According to SevenNet-l3i5 (machine-learned potential), Al$_{3}$PAs$_{2}$ (P3m1) (under an applied pressure of 1 GPa) has a volume of 22.2 Å³ per atom. According to vdW-DF2, TiSi (Cmmm) (+1% biaxial strain in the (100) plane) has a volume of 15.8 Å³ per atom.